{"formula": "Y2ZrO3", "sg": "P-3m1, trigonal", "xc": "MACE-MPA-0 (machine-learned potential)", "K_0 [GPa]": 152}
{"formula": "NaLiGeTeO6", "sg": "R3, rhombohedral", "xc": "WC", "calculated bandgap energy [eV]": 3.39}
{"formula": "YLuSc2O6", "sg": "P-3m1, trigonal", "xc": "HLE16", "⟨ε_∞⟩": 3.818, "polarization-averaged long-wavelength refractive index": 1.954, "extraordinary minus ordinary refractive index": 0.038}
{"formula": "CdAlSbSe", "sg": "R3m, rhombohedral", "xc": "DFT-HSE06", "average volume per atom [Å^3/atom]": 29.0}
{"formula": "Si4CSn2Ge", "sg": "P1, triclinic", "case": "ordering with Cm symmetry, 100% of pairs unlike", "xc": "optPBE-vdW", "calculated bandgap energy [eV]": 0.00}
{"formula": "Mn2ZrCSi", "sg": "Cmcm, orthorhombic", "case": "NSP calculation", "xc": "mTASK", "calculated bandgap energy [eV]": 0.00}
{"formula": "InScZnO4", "sg": "R3m, rhombohedral", "case": "+2% equibiaxial strain in (0001), other strain components zero", "xc": "optB86b-vdW", "calculated bandgap energy [eV]": 1.68}
{"formula": "Sr2Cu3O5", "sg": "Cmmm, orthorhombic", "case": "+2% equibiaxial strain in (010), other strain components zero", "xc": "DFT-PBEsol", "electronic density of states near the Fermi level (within about 0.2 eV) [states/eV per atom]": 0.325, "E_strain [meV per atom]": 7.170, "mean in-plane normal stress in the tension-positive convention [GPa]": 4.223}
{"formula": "LaSn2TaO6", "sg": "Fm-3m, cubic", "xc": "DFT-PBEsol", "electron effective mass [mₑ]": 0.26}
{"formula": "NbTe4", "sg": "P4/mcc, tetragonal", "xc": "AM05", "remark": "doubtful: it includes the strain energy of another functional's geometry", "enthalpy of formation [eV per atom]": -0.34}
{"formula": "ZnV2O4", "sg": "I41/amd, tetragonal", "case": "under biaxial strain of +1% in the (001) plane", "xc": "SOGGA", "net magnetic moment μ [μB/atom]": 0.00}
{"formula": "wurtzite-derived BeSiN2", "case": "+1.5% equibiaxial strain in (001), other strain components zero", "xc": "rSCAN", "reciprocal of the direction-averaged inverse hole effective mass [mₑ]": 0.730}